DFT results

Compound; System; Method; Remark; Reflected Ar kinetic energy [eV]; Retained energy fraction of reflected Ar [%]; Exit angle of the scattered Ar from the surface normal [°]; Angular deflection of the scattered argon from its initial direction [°]
initially bare Si(100), with buckled dimers (p(2×2)), after adding 13.5 F per nm²; one impact of a neutral 50 eV Ar atom, incident at 30° from the normal, on a line that passes 1.53 Å from F 1.0 Å above the top and 1.74 Å from F 0.9 Å above the top, slab at 0 K; r²SCAN molecular dynamics; "not checked against measurements; one trajectory, not a mean"; 0.61; 1.2; 25; 125